Formula	Case	Theory	Remark	lg(k_fwd/s⁻¹) at 200 °C	lg(k_fwd/s⁻¹) at 300 °C	lg(k_fwd/s⁻¹) at 400 °C	Common logarithm of the rate constant of the back reaction in s⁻¹ per site, at 300 °C and unit coverages
formation of AlH* and hfac* from AlH(hfac)* on the Ru(0001) substrate	hfac: hexafluoroacetylacetonate	harmonic transition-state theory on optB88-vdW//rev-vdW-DF2	the same calculation in rev-vdW-DF2 missed its lab check on barriers	-0.1	2.3	4.0	11.4